{"formula": "monoclinic Ge₅Si₁₁", "sg": "No. 8", "case": "Si-site Pb (Pb_Si) (site 11 of 11), 1/22 substitution", "xc": "HSE06", "energy of substitution [eV]": 1.34}
{"formula": "cubic TaMoNiAl", "sg": "No. 216", "case": "Mo-site Re (Re_Mo), 12.5% Re-doped", "xc": "HLE17", "remark": "doubtful: the average over energy may be far from the value at the Fermi level itself, and can even change the other way", "mean density of states in a window of roughly ±0.4 eV centred on E_F [states/eV per atom]": 0.616}
{"formula": "monoclinic Nb₂Pt₂Ag₃Pd₅", "sg": "No. 8", "xc": "r²SCAN", "bulk modulus B_0 [GPa]": 179}
{"formula": "monoclinic Sr₃Au₉Ag₂", "sg": "No. 12", "case": "Au-site Ga (Ga_Au) (8-fold site), 1/18 substitution", "xc": "r2SCAN+rVV10", "remark": "doubtful: it includes the strain energy of another functional's geometry", "energy of substitution [eV]": -0.13}